At the PBEsol level, MnNbGaC (#187) shows an elastic constant C13 of 144.6 GPa, an elastic constant C33 of 275.1 GPa, an elastic constant C44 of 117.0 GPa, a largest spin moment on one atom of 0.866 μB, a Poisson's ratio (Hill average) of 0.288 and a longitudinal speed of sound in a polycrystal of 6.377 km/s.